HSE06 predicts that CsYP2Se4S3 [C2] has a computed direct band gap of 2.50 eV and a computed energy gap including spin-orbit interaction of 2.49 eV. HSE06 predicts that NaNpSe2 [R-3m] has a computed direct band gap of 1.56 eV. HSE06 gives Rb2Mg3F8 [C2/m] a computed direct band gap of 8.47 eV and a computed energy gap including spin-orbit interaction of 8.34 eV. HSE06 gives AgPu2O8 [C2/m] a computed direct band gap of 1.76 eV. HSE06 gives KMn(HCO2)3 [C2/c] a computed direct band gap of 5.13 eV. r2SCAN+U gives GaCrTiO6 [P4_2nm] a computed direct band gap of 0.31 eV. r2SCAN gives NaLa(SO4)2·H2O [P3121] a computed direct band gap of 5.59 eV. HSE06 gives PdIn10S10 [Pbam] a computed direct band gap of 0.32 eV, a computed energy gap including spin-orbit interaction of 0.32 eV and a computed minimum direct band gap with spin-orbit coupling of 0.32 eV. GW (G0W0@r2SCAN) predicts that Bi2O2S [Pnnm] has a computed direct band gap of 2.08 eV, a QP renormalization factor Z_VBM of 0.76, a quasiparticle weight at the conduction band minimum of 0.81, a computed energy gap including spin-orbit interaction of 1.37 eV and a computed minimum direct band gap with spin-orbit coupling of 1.76 eV. r2SCAN predicts that LiBaLaTeO6 [F-43m] has a computed direct band gap of 3.92 eV and a computed energy gap including spin-orbit interaction of 3.92 eV. HSE06 gives Cs3(NH3)4F3 [I-43d] a computed direct band gap of 6.68 eV and a computed energy gap including spin-orbit interaction of 6.67 eV. HSE06 predicts that CrF5 [P2_1] has a computed direct band gap of 3.02 eV. HSE06 predicts that Tl4InBr7 [C2/m] has a computed direct band gap of 2.66 eV, a computed energy gap including spin-orbit interaction of 2.61 eV and a computed minimum direct band gap with spin-orbit coupling of 2.63 eV. HSE06 gives Ra2GdMoO6 [I4/mmm] a computed direct band gap of 1.17 eV. r2SCAN+rVV10 gives C5H12BaCl2O11P2 [C2/m] a computed direct band gap of 4.73 eV. HSE06 predicts that SnON [C2/m] has a computed direct band gap of 3.37 eV, a computed energy gap including spin-orbit interaction of 2.98 eV and a computed minimum direct band gap with spin-orbit coupling of 3.36 eV. HSE06 predicts that ordered In0.25Al0.75As [P-43m] has a computed direct band gap of 2.18 eV, a computed energy gap including spin-orbit interaction of 2.04 eV and a computed minimum direct band gap with spin-orbit coupling of 2.06 eV. r2SCAN+rVV10 predicts that C4H8N10O2 [P-1] has a computed direct band gap of 2.17 eV. HSE06 gives GaVO3 [P6_3/mmc] a computed direct band gap of 2.91 eV. r2SCAN gives EuOF [P4/nmm] a computed direct band gap of 0.11 eV. HSE06 predicts that Mg2NiIrO6 [P21/c] has a computed direct band gap of 0.77 eV. r2SCAN gives CaAl2Si6O16·5H2O [P21] a computed direct band gap of 5.94 eV. HSE06 gives Rb3Tb2HoTe6 [C2/m] (remark: 4f levels left out) a computed direct band gap of 2.60 eV. GW (G0W0@r2SCAN) predicts that alpha-SrCN2 has a computed direct band gap of 6.57 eV, a QP renormalization factor Z_VBM of 0.80, a quasiparticle weight at the conduction band minimum of 0.86, a computed energy gap including spin-orbit interaction of 5.96 eV and a computed minimum direct band gap with spin-orbit coupling of 6.57 eV. HSE06 predicts that La5InSe8 [I-4] has a computed direct band gap of 1.67 eV and a computed energy gap including spin-orbit interaction of 1.26 eV. HSE06 predicts that Cs2HgZn2Se4 [C2/m] has a computed direct band gap of 1.71 eV, a computed energy gap including spin-orbit interaction of 1.68 eV and a computed minimum direct band gap with spin-orbit coupling of 1.70 eV. HSE06 gives CmZnAsO [P4/nmm] a computed direct band gap of 1.64 eV and a computed energy gap including spin-orbit interaction of 1.51 eV. HSE06 gives PbTiO3 [P2/c] a computed direct band gap of 4.06 eV, a computed energy gap including spin-orbit interaction of 3.72 eV and a computed minimum direct band gap with spin-orbit coupling of 4.02 eV. HSE06 gives La2NiCoO6 [P2_1/c] a computed direct band gap of 1.92 eV. HSE06 gives C10H8N2OS2 [P-1] a computed direct band gap of 3.39 eV and a computed energy gap including spin-orbit interaction of 3.38 eV. HSE06 gives Cu2FeI4 [I-42m] a computed direct band gap of 2.48 eV and a computed energy gap including spin-orbit interaction of 2.38 eV. HSE06 gives TlHgRhF6 [P312] a computed direct band gap of 3.81 eV, a computed energy gap including spin-orbit interaction of 3.32 eV and a computed minimum direct band gap with spin-orbit coupling of 3.66 eV.